First-principles data

Formula; Case; Functional; WBI(Ba–O_ligand); WBI_max(Ba–OH₂)
aqueous [Ba(H2SiO4)(H2O)8]; "distorted capped square antiprismatic, singlet, ligand bound by 1 O, protonated at O ×2; ligand, in any protonation state: silicate"; ωB97M-V/SMD//B3LYP-D4 with no outer waters; 0.04; 0.04